First-principles data

- cubic MgS (space group F$\bar{4}$3m, cubic): r2SCAN+rVV10 formation energy -1.64 eV/atom; vs lab value: MgS (Fm-3m): formation enthalpy = -346 kJ/mol, or -1.793 eV/atom (298.15 K)